DFT results

BaSrCu<sub>3</sub>CmO<sub>7</sub> (space group Pmm2)
functional: r²SCAN+U
Cm spin moment magnitude (with SOC): 6.05 μ_B